SiHF2(SiH3) + H2O → SiHF2(OH) + SiH4 (in water), undissociated molecules at 1 mol/L in pure water, no explicit solvent by LC-ωPBE-D3(BJ)/SMD//B3LYP-D4 (remark: checked against only a few measurements) -> ΔG at 25 °C -121.9 kJ/mol